Simulation summary

hydroxylated monoclinic HfO2(-111), with 2.3 terminal OH and 2.3 bridging OH per nm², reaction O-H* + GeCl4 → O-GeCl3* + HCl (first ligand exchange), 1.31 nm² cell by r2SCAN+rVV10 (remark: other bonds change too) => length of the new germanium–oxygen bond in the reaction product 1.72 angstrom
(100) surface of Si0.5Ge0.5 in the 2×1 reconstruction with one H at each end of every dimer, etch step (*Ge)(*Si)Ge(OH)2 + H2O(g) + H2O(g) → (*Si)Ge(OH)3 + *GeH + H2O(g) (H2O breaking the Ge-Ge back bond, with a second H2O as the proton's relay; once the site has reacted with 1 H2O), at the Ge that starts bonded to O at 1.79, O at 1.80, Si at 2.40 and Ge at 2.44 Å, whose 2.44 Å bond breaks, 1.22 nm² cell by r2SCAN+rVV10 (remark: one random arrangement of the alloy) => length of the new germanium–oxygen bond in the reaction product 1.79 angstrom, length of the new germanium–hydrogen bond in the reaction product 1.54 angstrom